With r2SCAN molecular dynamics, we obtain for the recoil ejection of Cu from the surface of clean (100) surface of copper (kick 50° from the outward normal at a random open azimuth to the outermost Cu, which has 8 Cu–Cu bonds to the surface, 1.01 nm² cell at 0 K) (remark: not checked against measurements) an outward kinetic energy left to the Cu once it has escaped (estimated after a recoil of 9.283 eV) of 0.30 eV and an outward kinetic energy left to the Cu once it has escaped (estimated after a recoil of 10.36 eV) of 0.87 eV.